First-principles data

According to r2SCAN, CrMo2Ir6Zn3 in Cmmm has a density of states within about 0.4 eV of the Fermi level of 0.535 states/eV per atom, a highest zone-centre vibration of the computed cell of 261.8 cm⁻¹ and an energy of mixing from MoIr2Zn and CrIr2Zn in the P4/mmm structure of 6.971 meV/atom.
At the r2SCAN level, Cd3La6Zn in Amm2, no. 38 shows a density of states within about 0.4 eV of the Fermi level of 1.080 states/eV per atom, a highest zone-centre vibration of the computed cell of 125.4 cm⁻¹ and an energy of mixing from La3Zn2 and La3Cd2 in the I4/mmm structure of 9.553 meV/atom.
At the TM level, CN5Ti2V4 in P3m1, no. 156 shows a density of states within about 0.4 eV of the Fermi level of 0.479 states/eV per atom, a spin polarisation near the Fermi level of 1.24 % and a largest spin moment on one atom of 0.560 μB.
According to HSE06, CoGaMnW in I4/mmm, no. 139 has a density of states within about 0.4 eV of the Fermi level of 0.518 states/eV per atom, a shear modulus (Hill average) of 92.40 GPa, a Young's modulus (Hill average) of 246.1 GPa, a highest zone-centre vibration of the computed cell of 302.2 cm⁻¹, a Poisson's ratio (Hill average) of 0.331 and a longitudinal speed of sound in a polycrystal of 5.451 km/s.
According to HSE06, C2GeSn3 in I-4m2, no. 119 has a density of states within about 0.4 eV of the Fermi level of 0.062 states/eV per atom.
At the BEEF-vdW level, Ta4C2Se2TeS in Cm shows a density of states within about 0.4 eV of the Fermi level of 0.232 states/eV per atom.
According to r2SCAN, CdIn2Ni9 in P-3m1, no. 164 has a density of states within about 0.4 eV of the Fermi level of 0.805 states/eV per atom, a spin polarisation near the Fermi level of -55.61 % and a largest spin moment on one atom of 0.426 μB.
At the LDA level, GeMg3Se8Zn3 in C2/m, no. 12 shows a density of states within about 0.4 eV of the Fermi level of 0.279 states/eV per atom.